Compound, Symmetry, Functional, Calculated smallest direct gap [eV]
Ga2 Ge1 S4, "C2/m, no. 12", HSE06 hybrid DFT, 1.333